{"formula": "Ta(HBr)(NH2)Br2 adsorbate on an ε-TaN(10-11) slab with N termination", "xc": "rev-vdW-DF2", "remark": "some starts fell apart, so it may be short-lived", "intra-adsorbate Ta–N bond length [Å]": 2.12, "d_max(N-H) within the adsorbate [Å]": 1.03}